First-principles data

At the r2SCAN on r2SCAN+rVV10 geometries level, a surface Mo atom (bonded to 2 O and 10 Mo, and to O of the adsorbate; 1.1 Å below the adsorbate-free surface's top heavy atom) beside the adsorbed product of the step H2O → OH* + H* (H2O dissociates at a bond to H) on O-covered Mo(110) (0.50 ML, threefold sites, 2×1) (surface coverage 0.89 nm⁻²) (remark: the product may have lower forms) shows a ground-state Bader charge of Mo of 0.80 e and a Bader atomic charge q(Mo) in the core-hole final state, hole charge counted of 0.35 e.

At the r2SCAN on r2SCAN+rVV10 geometries level, a Mo atom (bonded to 6 F, and to O of the surface) of intact adsorbed MoF6 on Ir(111)-(2×2) with 0.25 ML of O in fcc sites (surface coverage 0.98 nm⁻²) (remark: partly dissociated, with a bond stretched by over 18%; a bond of the surface opens) shows a ground-state Bader charge of Mo of 3.03 e, a Bader atomic charge q(Mo) in the core-hole final state, hole charge counted of 2.64 e and an adsorbate Bader electron gain in the core-hole state (overstates charge transfer) of 1.08.